the step H₂* + O* → OH* + H* on Ru(0001) with a preadsorbed O coverage of 11.8 nm⁻² (surface cell area 1.02 nm²) was studied in rev-vdW-DF2 (remark: this method missed its lab check on clean surfaces' barriers; a stray imaginary mode, so a lower structure may lie near), where its activation barrier from the separately adsorbed reactants equals 0.87 eV.
Within r2SCAN+rVV10//rev-vdW-DF2, the reaction of adsorbed H₂O with adsorbed O to give 2 adsorbed OH on Mo(111) (remark: the same calculation in rev-vdW-DF2 missed its lab check; a lower minimum lies just before the saddle; the top lies below the separated reactants or products) is found to have an activation barrier from the separately adsorbed reactants of -0.24 eV.